Calculated properties

intermetallic TiPtNi3Al5 (P1, triclinic), neutral Ni vacancy (VNi) (next to 8 Al, 2 Ni and 2 Pt), calculated in a cell of 30 atoms
functional: BEEF-vdW
electronic density of states near the Fermi level (within about 0.4 eV): 0.497 states/eV per atom

uranium platinum carbide U2PtC2 (I4/mmm, tetragonal), Zr-on-U substitution (ZrU), substituted fraction x = 1/10
functional: r²SCAN
electronic density of states near the Fermi level (within about 0.4 eV): 0.931 states/eV per atom
near-E_F spin polarization: 57.38 %
total spin moment per cell: 13.11 Bohr magnetons
max. atomic spin moment m_s: 1.518 Bohr magnetons

calcium titanium oxide CaTi2O4 (Cmcm, orthorhombic), Pb-on-Ti substitution (PbTi), substituted fraction x = 1/12
functional: HSE06
electronic density of states near the Fermi level (within about 0.4 eV): 0.060 states/eV per atom

γ-AlTi (P4/mmm, tetragonal), Ru-on-Ti substitution (RuTi), x_Ru = 6.25%
functional: HSE06
electronic density of states near the Fermi level (within about 0.4 eV): 0.557 states/eV per atom

WP2 (Cmc21), Au substituting for W, 1 in 12
functional: HSE06
electronic density of states near the Fermi level (within about 0.4 eV): 0.129 states/eV per atom

VMo11 (Immm)
functional: r²SCAN
electronic density of states near the Fermi level (within about 0.4 eV): 0.556 states/eV per atom

TiAu4 (I4/m)
functional: MS1
remark: doubtful: the average over energy may be far from the value at the Fermi level itself, and can even change the other way
electronic density of states near the Fermi level (within about 0.4 eV): 0.645 states/eV per atom

rhodium copper silicide Rh2CuSi (P4/mmm, tetragonal), neutral He interstitial (He_i), calculated in a cell of 32 atoms
functional: PBEsol
electronic density of states near the Fermi level (within about 0.4 eV): 0.405 states/eV per atom

Ti2Si3Nb2C7 (Cm, monoclinic)
functional: PBEsol
electronic density of states near the Fermi level (within about 0.4 eV): 0.301 states/eV per atom

TiTaC2 (P4/mmm), neutral Ti vacancy, 32-atom cell
functional: AM05
electronic density of states near the Fermi level (within about 0.4 eV): 0.267 states/eV per atom

zirconium titanium nitride Zr3TiN (C2/m, monoclinic)
functional: r²SCAN
electronic density of states near the Fermi level (within about 0.4 eV): 0.932 states/eV per atom

BaPd5Au7 (Imm2), Pt substituting for Pd (next to 7 Au and 3 Pd), 20% Pt
functional: LDA
electronic density of states near the Fermi level (within about 0.4 eV): 0.512 states/eV per atom

magnesium iridium silicide Mg2Ir2Si (P4/mbm, tetragonal)
functional: LDA
electronic density of states near the Fermi level (within about 0.4 eV): 0.432 states/eV per atom

V5Mo (P-3m1), neutral V-on-Mo antisite, 36-atom cell
functional: r2SCAN+SOC
electronic density of states near the Fermi level (within about 0.4 eV): 1.398 states/eV per atom

AlGa3N3As (Cm, monoclinic), Si-on-Ga substitution (SiGa) (next to 4 N), x_Si = 5.56%
functional: v2-sregTM
electronic density of states near the Fermi level (within about 0.4 eV): 0.060 states/eV per atom

molybdenum niobium arsenide MoNbAs3 (C2/m, monoclinic)
functional: rev-vdW-DF2
electronic density of states near the Fermi level (within about 0.4 eV): 0.476 states/eV per atom